Simulation summary

formula; space group; case; theory; remark; result
Ge1 Pt5 Sc2; Pbam; Lu_{Sc} center, 1 in 8; r²SCAN+D3(BJ); -; density of states within about 0.4 eV of the Fermi level 0.515 states/eV per atom
Al1 Hf2; I4/mcm; Si_{Al} center, 25% Si; r²SCAN+SOC; -; density of states within about 0.4 eV of the Fermi level 0.870 states/eV per atom
Ag3 Al2 Au1 Hg2 Sc8; Cm; -; HSE12; -; density of states within about 0.4 eV of the Fermi level 0.459 states/eV per atom
Sc4NiIn3; P4/mmm; Ga substituting for In (site 1 of 2), 1 in 12; r²SCAN+rVV10; -; "density of states within about 0.4 eV of the Fermi level 0.524 states/eV per atom; spin polarisation near the Fermi level 21.05 %; largest spin moment on one atom 0.413 μB"
trigonal BaSi2; P-3m1; -; GGA-PBEsol; -; density of states within about 0.4 eV of the Fermi level 0.382 states/eV per atom
S2 Se1 Y4; R-3m; -; HISS; -; density of states within about 0.4 eV of the Fermi level 0.414 states/eV per atom
Ge3 Pb1; I-42d; -; GGA-PBEsol; -; density of states within about 0.4 eV of the Fermi level 0.113 states/eV per atom
A15 W; -; Li_{W} center (12-fold site), 1 in 32; HSE06; -; density of states within about 0.4 eV of the Fermi level 0.323 states/eV per atom
Ba3SnN; Pm-3m; Ga substituting for Sn, 1 in 8; LDA; -; density of states within about 0.4 eV of the Fermi level 1.114 states/eV per atom
Ag1 Au6 V1; P4/mmm; Va_{Au}^{0} center (next to 8 Au and 4 V), 32-atom cell; HSE06; doubtful: the cells may be in different spin or electronic states, so their differences needn't come from the stated change; "density of states within about 0.4 eV of the Fermi level 0.337 states/eV per atom; largest spin moment on one atom 2.667 μB"
infinite-layer SrCuO2; P4/mmm; Ba_{Sr} center, 1 in 8; GGA-PBEsol; -; density of states within about 0.4 eV of the Fermi level 0.220 states/eV per atom
Au1 S4 V2; Imm2; Va_{Au}^{0} center, 35-atom cell; HSE06; -; density of states within about 0.4 eV of the Fermi level 0.418 states/eV per atom
α-Cr; -; Sb_{Cr} center, 1 in 32; r²SCAN+rVV10; -; density of states within about 0.4 eV of the Fermi level 0.643 states/eV per atom
C14 Laves phase Na2Ba; -; -; r²SCAN; -; density of states within about 0.4 eV of the Fermi level 0.797 states/eV per atom
Au2 Sc1 Zn1; Fm-3m; Nb_{Sc} center, 12.5% Nb; HSE06; -; density of states within about 0.4 eV of the Fermi level 0.384 states/eV per atom
C6 Hf2 Mo1 Ta5; P1; -; r²SCAN; -; density of states within about 0.4 eV of the Fermi level 0.263 states/eV per atom
Nb2Mo3S7Se3; Cm; -; SOGGA; -; density of states within about 0.4 eV of the Fermi level 0.277 states/eV per atom
Ge5 Pb3 Sc4; Cm; -; GGA-PBEsol; -; "density of states within about 0.4 eV of the Fermi level 0.497 states/eV per atom; shear modulus (Hill average) 42.45 GPa; Young's modulus (Hill average) 107.3 GPa; highest zone-centre vibration of the computed cell 235.5 cm⁻¹; energy of mixing from ScGe2 and ScPb2 in the Cmcm structure 99.81 meV/atom; Poisson's ratio (Hill average) 0.264"
SrPd2Ga5; Immm; -; HSE06; -; density of states within about 0.4 eV of the Fermi level 0.262 states/eV per atom
Nb18 S17 Se1; R3m; -; MS2; -; density of states within about 0.4 eV of the Fermi level 0.598 states/eV per atom
Au2 In1 Mg3; Pmc21; -; HSE06; -; density of states within about 0.4 eV of the Fermi level 0.252 states/eV per atom
Ca1 Ga1 Zn3; I4mm; In_{Ga} center, 1 in 5; AM05; -; density of states within about 0.4 eV of the Fermi level 0.406 states/eV per atom
Ag1 Ca2 Pd4 Sb3; P-4m2; Ag_{Pd}^{0} center (site 3 of 3), 30-atom cell; r²SCAN; -; density of states within about 0.4 eV of the Fermi level 0.400 states/eV per atom
ordered LaNiSb0.5P0.5; P-6m2; Au_{Ni} center (next to 3 Sb), 1 in 8; TASK; -; density of states within about 0.4 eV of the Fermi level 0.474 states/eV per atom
In3 Sb1 Te2; C2/m; -; r²SCAN; -; density of states within about 0.4 eV of the Fermi level 0.277 states/eV per atom
C1 N6 Zr7; C2/m; v_{Zr}^{0} center (site 3 of 4), 42-atom cell; HSE06; -; density of states within about 0.4 eV of the Fermi level 0.234 states/eV per atom
Si8 Ti7 V1; Pmmm; Hf_{Ti} center (site 5 of 5), 14.3% Hf; HISS+SOC; -; density of states within about 0.4 eV of the Fermi level 0.376 states/eV per atom
Ge2 La1 Rh1; Cmcm; -; HISS; -; density of states within about 0.4 eV of the Fermi level 0.375 states/eV per atom
Cr2GaC MAX phase; -; -; TM; -; density of states within about 0.4 eV of the Fermi level 0.873 states/eV per atom
Ca2 Cu4 Mg1 Si3; C222; La_{Ca} center, 1 in 6; r²SCAN+SOC; -; density of states within about 0.4 eV of the Fermi level 0.397 states/eV per atom
La2 P1 Sb1 Y1; Pmc21; -; HSE06; -; density of states within about 0.4 eV of the Fermi level 0.589 states/eV per atom
Sr2MgAg3Bi4; C222; Na substituting for Sr, 1 in 6; mBEEF; -; density of states within about 0.4 eV of the Fermi level 0.159 states/eV per atom